an isolated neutral Sr–Pb atom pair (lowest electronic state found, relative to the separated-atom limit) was studied in scalar-relativistic r2SCAN (remark: not checked against measurements), where its pair interaction energy at an interatomic distance of 0.35 Å equals 10557.4 eV, its pair interaction energy at an interatomic distance of 0.4 Å equals 7286.8 eV, its pair interaction energy at an interatomic distance of 0.45 Å equals 5116.2 eV, its pair interaction energy at an interatomic distance of 0.5 Å equals 3655.8 eV, its pair interaction energy at an interatomic distance of 0.6 Å equals 2008.2 eV and its pair interaction energy at an interatomic distance of 0.7 Å equals 1185.9 eV. an isolated neutral N–O atom pair (lowest electronic state found, relative to the separated-atom limit) was studied in scalar-relativistic ωB97M-V (remark: not checked against measurements), where its pair interaction energy at an interatomic distance of 0.05 Å equals 11574.9 eV, its pair interaction energy at an interatomic distance of 0.07 Å equals 7408.8 eV, its pair interaction energy at an interatomic distance of 0.1 Å equals 4439.0 eV, its pair interaction energy at an interatomic distance of 0.125 Å equals 3123.2 eV, its pair interaction energy at an interatomic distance of 0.15 Å equals 2290.6 eV and its pair interaction energy at an interatomic distance of 0.2 Å equals 1345.8 eV. Within scalar-relativistic CCSD(T), an isolated neutral Al–K atom pair (lowest electronic state found, relative to the separated-atom limit) (remark: not checked against measurements) is found to have a pair interaction energy at an interatomic distance of 0.4 Å of 1166.3 eV, a pair interaction energy at an interatomic distance of 0.45 Å of 845.0 eV, a pair interaction energy at an interatomic distance of 0.5 Å of 624.6 eV, a pair interaction energy at an interatomic distance of 0.6 Å of 366.4 eV, a pair interaction energy at an interatomic distance of 0.7 Å of 234.1 eV and a pair interaction energy at an interatomic distance of 0.8 Å of 160.1 eV. an isolated neutral B–Pb atom pair (lowest electronic state found, relative to the separated-atom limit) was studied in scalar-relativistic LDA (remark: not checked against measurements), where its pair interaction energy at an interatomic distance of 0.5 Å equals 688.5 eV, its pair interaction energy at an interatomic distance of 0.6 Å equals 394.6 eV and its pair interaction energy at an interatomic distance of 0.7 Å equals 231.5 eV. Within scalar-relativistic ωB97M-V, an isolated neutral Ar–Mn atom pair (lowest electronic state found, relative to the separated-atom limit) (remark: not checked against measurements) is found to have a pair interaction energy at an interatomic distance of 0.2 Å of 8616.7 eV, a pair interaction energy at an interatomic distance of 0.25 Å of 5420.5 eV, a pair interaction energy at an interatomic distance of 0.3 Å of 3551.9 eV, a pair interaction energy at an interatomic distance of 0.35 Å of 2407.0 eV, a pair interaction energy at an interatomic distance of 0.4 Å of 1675.1 eV and a pair interaction energy at an interatomic distance of 0.45 Å of 1203.7 eV. an isolated pair of neutral Pt and Pb atoms (lowest electronic state found, relative to the separate atoms) was studied in scalar-relativistic ωB97M-V (remark: not checked against measurements; lacks spin-orbit coupling, which matters here), where its pair interaction energy at an interatomic distance of 2 Å equals 0.115 eV and its pair interaction energy at an interatomic distance of 2.2 Å equals -2.692 eV. an isolated neutral Tc–Bi atom pair (lowest electronic state found, relative to the separated-atom limit) was studied in scalar-relativistic r2SCAN (remark: not checked against measurements; r2SCAN's free Tc atom has a configuration that isn't the lowest in CCSD(T); lacks spin-orbit coupling, which matters here), where its pair interaction energy at an interatomic distance of 2 Å equals 2.297 eV, its pair interaction energy at an interatomic distance of 2.2 Å equals -0.754 eV and its pair interaction energy at an interatomic distance of 2.4 Å equals -1.867 eV. an isolated neutral H–Mo atom pair (lowest electronic state found, relative to the separated-atom limit) was studied in scalar-relativistic Hartree-Fock (remark: not checked against measurements), where its pair interaction energy at an interatomic distance of 1.2 Å equals 2.547 eV, its pair interaction energy at an interatomic distance of 1.3 Å equals 0.954 eV and its pair interaction energy at an interatomic distance of 1.4 Å equals -0.074 eV.